* Mg2La8Ag4ZnCu in P2/m, no. 10: r2SCAN meta-GGA theoretical density 6.387 g/cc, ⟨dNN⟩ 3.151 Å, lattice parameter a 9.334 Å, b lattice parameter 5.429 Å, lattice parameter c 9.377 Å, lattice parameter β (conventional cell) 109.7 °
* Ta2IrRu5Si4 in I4/mmm, no. 139: r2SCAN meta-GGA theoretical density 11.99 g/cc, ⟨dNN⟩ 2.527 Å, lattice parameter a 4.106 Å, lattice parameter c 19.26 Å, mean Ru–neighbor distance (13 nearest neighbors) 2.727 Å, mean Ir–neighbor distance (13 nearest neighbors) 2.700 Å
* Mg3Lu2ScN3O3 in C2/m, no. 12: HSE06 hybrid DFT theoretical density 6.732 g/cc, ⟨dNN⟩ 2.198 Å, lattice parameter a 9.940 Å, b lattice parameter 4.562 Å, lattice parameter c 6.344 Å, lattice parameter β (conventional cell) 107.0 °
* LaYAu2Ge2 in Imm2, no. 44: r2SCAN meta-GGA theoretical density 9.343 g/cc, ⟨dNN⟩ 2.751 Å, lattice parameter a 4.409 Å, b lattice parameter 16.11 Å, lattice parameter c 7.679 Å, mean La–neighbor distance (12 nearest neighbors) 3.267 Å
* Sc2GaF9 in P-3m1, no. 164: r2SCAN meta-GGA theoretical density 2.968 g/cc, lattice parameter a 5.585 Å, lattice parameter c 6.848 Å, mean Sc–neighbor distance (6 nearest neighbors) 2.017 Å
* ordered In0.4Al0.4Ga0.2P0.8As0.2 in Imm2, no. 44: r2SCAN meta-GGA theoretical density 4.017 g/cc, ⟨dNN⟩ 2.411 Å, lattice parameter a 4.009 Å, b lattice parameter 20.01 Å, lattice parameter c 5.690 Å, mean Al–neighbor distance (4 nearest neighbors) 2.388 Å
* ScCu2AlGa2 in Cccm, no. 66: r2SCAN meta-GGA theoretical density 6.109 g/cc, ⟨dNN⟩ 2.568 Å, lattice parameter a 5.138 Å, b lattice parameter 8.939 Å, lattice parameter c 8.012 Å, mean Al–neighbor distance (8 nearest neighbors) 2.530 Å
* TiCl2I in Cmcm, no. 63: rev-vdW-DF2 theoretical density 3.630 g/cc, ⟨dNN⟩ 2.501 Å, lattice parameter a 10.91 Å, b lattice parameter 7.047 Å, lattice parameter c 5.847 Å, mean Cl–neighbor distance (2 nearest neighbors) 2.411 Å
* GaAlBP3 in P1, no. 1: r2SCAN meta-GGA theoretical density 3.231 g/cc, ⟨dNN⟩ 2.116 Å, mean Ga–neighbor distance (4 nearest neighbors) 2.340 Å
* Sc3RuCoAlGa3 in P-6, no. 174: r2SCAN meta-GGA theoretical density 5.948 g/cc, ⟨dNN⟩ 2.613 Å, lattice parameter a 7.287 Å, lattice parameter c 3.224 Å, mean Ga–neighbor distance (4 nearest neighbors) 2.623 Å, mean Al–neighbor distance (4 nearest neighbors) 2.704 Å
* La2YP2 in P4/mbm, no. 127: r2SCAN meta-GGA theoretical density 5.531 g/cc, ⟨dNN⟩ 2.958 Å, lattice parameter a 7.890 Å, lattice parameter c 4.134 Å, mean P–neighbor distance (9 nearest neighbors) 3.141 Å
* Ca2Ti2SO5 in Fmm2, no. 42: HSE06 hybrid DFT theoretical density 3.412 g/cc, ⟨dNN⟩ 1.975 Å, lattice parameter a 7.064 Å, b lattice parameter 8.557 Å, lattice parameter c 9.272 Å, mean O–neighbor distance (2 nearest neighbors) 1.978 Å
* ordered In0.2Ga0.4Al0.4As in Cm, no. 8: r2SCAN meta-GGA theoretical density 5.814 g/cc, ⟨dNN⟩ 2.639 Å, lattice parameter a 12.65 Å, b lattice parameter 3.799 Å, lattice parameter c 9.384 Å, lattice parameter β (conventional cell) 120.1 °
* ordered Li2BaCd2Si0.5Ge1.5 in Cm, no. 8: DFT (PBEsol) theoretical density 5.407 g/cc, ⟨dNN⟩ 2.788 Å, lattice parameter a 17.44 Å, b lattice parameter 4.526 Å, lattice parameter c 7.857 Å, lattice parameter β (conventional cell) 98.77 °
* KRbSnI6 in Pc: r2SCAN meta-GGA theoretical density 4.243 g/cc, ⟨dNN⟩ 3.059 Å, lattice parameter a 8.126 Å, b lattice parameter 8.356 Å, lattice parameter c 14.09 Å, lattice parameter β (conventional cell) 124.7 °
* Hf3Ir2Cu in P2/m, no. 10: r2SCAN meta-GGA theoretical density 15.93 g/cc, ⟨dNN⟩ 2.797 Å, mean Hf–neighbor distance (8 nearest neighbors) 2.810 Å
* Pb4STeSe2 in P21/m: HSE06 hybrid DFT theoretical density 7.975 g/cc, ⟨dNN⟩ 3.061 Å, lattice parameter a 7.591 Å, b lattice parameter 4.386 Å, lattice parameter c 14.55 Å, lattice parameter β (conventional cell) 99.93 °
* BaGe3TeSe3 in Cm, no. 8: DFT (PBEsol) theoretical density 5.621 g/cc, ⟨dNN⟩ 2.640 Å, lattice parameter a 8.934 Å, b lattice parameter 8.117 Å, lattice parameter c 12.46 Å, lattice parameter β (conventional cell) 109.7 °
* Mg2Hf2CuAgZn2 in P-4m2, no. 115: r2SCAN meta-GGA theoretical density 8.625 g/cc, ⟨dNN⟩ 2.779 Å, mean Cu–neighbor distance (8 nearest neighbors) 2.773 Å, mean Ag–neighbor distance (8 nearest neighbors) 2.843 Å
* HfLiAu3Hg in Cm, no. 8: DFT (PBEsol) theoretical density 15.25 g/cc, ⟨dNN⟩ 2.755 Å, lattice parameter a 9.381 Å, b lattice parameter 3.680 Å, lattice parameter c 6.558 Å, lattice parameter β (conventional cell) 110.0 °
* Fe2Co3Ir7 in Cmmm: r2SCAN meta-GGA theoretical density 17.18 g/cc, ⟨dNN⟩ 2.586 Å, lattice parameter a 5.313 Å, b lattice parameter 15.93 Å, lattice parameter c 3.732 Å, mean Fe–neighbor distance (12 nearest neighbors) 2.638 Å
* ordered Hf0.4Zr0.6S0.2Se1.8 in Cm, no. 8: r²SCAN+D3(BJ) theoretical density 6.060 g/cc, ⟨dNN⟩ 2.645 Å, lattice parameter a 32.52 Å, b lattice parameter 3.758 Å, lattice parameter c 6.159 Å, lattice parameter β (conventional cell) 90.04 °
* Cs2AgCoI4Cl2 in C2/m, no. 12: HSE06 hybrid DFT theoretical density 4.396 g/cc, ⟨dNN⟩ 2.724 Å, lattice parameter a 13.78 Å, b lattice parameter 7.909 Å, lattice parameter c 7.104 Å, lattice parameter β (conventional cell) 99.46 °
* RbCdBiBr2Cl4 in C2: HSE06 hybrid DFT theoretical density 3.639 g/cc, ⟨dNN⟩ 2.770 Å, lattice parameter a 7.184 Å, b lattice parameter 12.22 Å, lattice parameter c 7.375 Å, lattice parameter β (conventional cell) 92.78 °